Simulation summary

Crystal & Space group & Theory & Remark & Result & experiment \\
\hline
PtCu8 & I4/mmm & PET-OMat-S (machine-learned potential) & - & isotropic shear modulus μ (Hill approximation) 51.36 GPa; Hill-averaged Young's modulus 138.6 GPa; elastic constant C11 245.4 GPa; elastic constant C12 83.78 GPa; elastic constant C13 131.5 GPa; elastic constant C33 190.3 GPa & - \\
NiMn₂Fe & P2/m, No. 10 & r²SCAN & - & magnetic moment 2.13 μ_B/atom & - \\
Ca₂AsN₃ & Cmc2₁, No. 36 & r²SCAN & doubtful & conduction-band effective mass 0.92 m0 & - \\
SnBePb₂Te₄ & P2/m, No. 10 & HSE & - & average DOS within approximately ±0.2 eV of the Fermi level 0.034 states/eV per atom & - \\
AgBC4N4 & P-43m & BLYP & - & computed E_g^dir 4.244 eV & - \\
SnCo₂Sc & Pm3̄m, No. 221 & LDA & - & magnetic moment 0.19 μ_B/atom & SnCo2Sc (Fm-3m): saturation moment per atom 0.255 μB (at 4.2 or 5 K) \\
Cd₄MgS₃Se₂ & R3m, No. 160 & LDA & - & harmonic average of the effective mass of holes over crystal directions 0.254 m0 & - \\
Zr₃Hf₃Ge₂Si & P6̄2m, No. 189 & PET-OMat-S (machine-learned potential) & - & isotropic shear modulus μ (Hill approximation) 57.21 GPa; Hill-averaged Young's modulus 148.9 GPa; elastic constant C11 198.4 GPa; elastic constant C12 90.98 GPa; elastic constant C13 96.52 GPa; elastic constant C33 164.5 GPa & - \\